| compound | system | theory | remark | result |
|---|---|---|---|---|
| a-In–Ga–Zn–O with cation ratio In:Ga:Zn = 3:2:1 | In atom (bonded to 6 O; 3.89 Å from the defect) at interstitial H (charge +1; as a hydroxyl; nearest metals Ga at 2.4 Å, In at 2.5 Å, In at 2.8 Å, In at 2.9 Å and In at 3.0 Å) | LAK on r2SCAN geometries | such values missed their lab check, which had only other elements; a learned potential made the glass | ¹¹⁵In nuclear quadrupole coupling constant (C_Q) -165 MHz |
| a-In–Ga–Zn–O with cation ratio In:Ga:Zn = 4:1:1 | In atom (bonded to 5 O; to 4 O without the defect; 2.48 Å from the defect) at an O vacancy holding two H (charge +2; as one H on metal and a hydroxyl; the missing O was bonded to 4 In; nearest metals In at 2.1 Å, In at 2.3 Å, In at 2.5 Å, In at 2.6 Å and Ga at 3.3 Å) | HSE06 on r2SCAN geometries | such values missed their lab check, which had only other elements; a learned potential made the glass | ¹¹⁵In nuclear quadrupole coupling constant (C_Q) 314 MHz |
| amorphous In-Ga-Zn oxide (In:Ga:Zn = 5:1:6) | In atom (bonded to 5 O at 2.07 to 2.33 Å), defect-free, quenched sample 5 | r2SCAN meta-GGA | such values missed their lab check, which had only other elements; a learned potential made the glass | ¹¹⁵In nuclear quadrupole coupling constant (C_Q) -173 MHz; quadrupole asymmetry parameter η 0.87 |
| amorphous In-Ga oxide (In:Ga = 1:1) | In atom (bonded to 5 O at 2.02 to 2.21 Å), defect-free, quenched sample 7 | HSE06 on r2SCAN geometries | such values missed their lab check, which had only other elements; a learned potential made the glass; the sign means little, as η is near 1 | ¹¹⁵In nuclear quadrupole coupling constant (C_Q) 384 MHz |